Calculated properties

* CaSc2O4 (Pnma): r2SCAN+rVV10, averaged at 300 K ⟨m_h*⟩ 2.20 m₀
* Nb2CAs MAX phase(0001) surface (P6_3/mmc): RPA, on RPBE's structures ΔE_ads of CO at the RPA level -1.82 eV
* luzonite Ga0.75Al0.25As (P-43m): hybrid DFT (HSE06) calculated lowest direct bandgap 1.75 eV [observed: Ga0.75Al0.25As (alloy, F-43m): band gap 1.81 eV (film, 300 K, direct, reflectivity)]
* In2AlAs3(116) surface (I-4m2): DFT (r2SCAN) E_vac − E_VBM 5.3 eV
* Cu7Si (Fm-3m): DFT (r2SCAN) particle elongation (Gibbs–Wulff construction) 1, Wulff shape flatness 1, area-averaged γ of the equilibrium crystal shape (ECS) 1.517 J m-2, formation energy at a particle size of 5 nm 0.102 eV per atom, sphericity of the Wulff shape 0.93
* ZrGeTe3 (C2/m): r2SCAN+rVV10 ΔH_f -0.6 eV per atom
* MgHg2Se2S (Cmc2_1), Na in an interstitial position: r2SCAN+rVV10 excess volume of the cell with one added Na atom over the pristine cell 18.4 Å3, Δμ_tot of the cell upon incorporation of a single Na atom 0.00 μB
* ordered Mg1.5Cd0.5Au3 (P2_1/m): DFT (r2SCAN) density 12.81 g/cm^3, ΔE vs. competing phases 13 meV per atom, crystal binding energy relative to isolated atoms 3.12 eV per atom, density of states at the Fermi level 0.27 per eV per atom
* Fe11Ti5O24 (P1): r2SCAN+U maximum atomic magnetic moment μ_max 3.92 μB, saturation magnetization 0.56 T, energy by which FM order is favored over the best competing order -91 meV per magnetic atom
* Ta2Cu (I4/mcm): DFT (r2SCAN) ΔH_f 0.0 eV per atom
* In6WO12 (R-3), compare: mixture: RPBE against the same mixture relaxed again RPBE energy relative to the mixture of competing phases 18 meV per atom
* CaYPt4Si4 (P4mm): RPBE E_ads(H) from RPBE -0.29 eV
* Fe3Sn4 (C2/m): DFT (r2SCAN) magnetic moment 0.0 Bohr magnetons per atom
* Pb16Ti15VO48 (I4/mmm): r2SCANh (remark: the magnetic order is undecided) magnetic moment 0.0 Bohr magnetons per atom
* Na2PdBr6(010) surface (P2_1/c): r2SCAN+rVV10 surface energy γ 0.2 J m-2
* Ca7Zr4NbO16 (Cm): DFT (r2SCAN) (remark: the magnetic order is undecided) magnetic moment 0.0 Bohr magnetons per atom
* SrCa2Mg (P4mm): DFT (r2SCAN) density 1.98 g/cm^3, ΔE vs. competing phases 32 meV per atom, crystal binding energy relative to isolated atoms 1.94 eV per atom, density of states at the Fermi level 1.05 per eV per atom
* Zr2Co (I4/mcm): DFT (r2SCAN) maximum atomic magnetic moment μ_max 0.87 μB, saturation magnetization 0.00 T, abs((N_↑ − N_↓)/(N_↑ + N_↓)) at E_F 0.00 %, energy by which FM order is favored over the best competing order -20 meV per magnetic atom
* AgHgSe (C2/m): r2SCAN+rVV10 density 8.74 g/cm^3, crystal binding energy relative to isolated atoms 2.34 eV per atom
* La3VO6 (Cmc21): r2SCAN, with HSE06's ε∞ highest optical phonon frequency for q → 0 including the nonanalytic term 659 cm^-1
* ordered AgGaTe0.5Se1.5 (C2), neutral Ag monovacancy: DFT (r2SCAN) vacancy-induced change in total magnetic moment 0.00 μB
* HgGa4Sb4Te(11-20) surface (R3m): band alignment in G0W0 (on r2SCAN's bands) G0W0 ionization potential 5.20 eV, electron affinity from one-shot GW 4.74 eV
* kotoite (Mg3(BO3)2): hybrid DFT (HSE06) calculated lowest direct bandgap 7.62 eV
* Mg17GaAl11 (Cm), C in an interstitial position: MS2 single-atom carbon binding energy in the host -1.41 eV, excess volume of the cell with one added C atom over the pristine cell -0.2 Å3, Δμ_tot of the cell upon incorporation of a single C atom 0.00 μB